| Formula | Case | Theory | Remark | Isotropic hyperfine coupling constant a_iso for ¹¹⁵In [MHz] | Axial hyperfine parameter b for indium-115 (with A∥ = a + 2b) [MHz] |
|---|---|---|---|---|---|
| bixbyite In2O3 | defect pair of substitutional F on the O site and substitutional N on the O site (F_O–N_O), charge +1, spin 1/2, about C1 symmetry, nucleus: In with 5 O at 2.17 to 2.21 Å and 1 N at 2.21 Å, 2.21 Å from the atom with the most spin | r2SCAN on HSE06 geometries | the isotropic part lacks core polarization | -160 | -2.34 |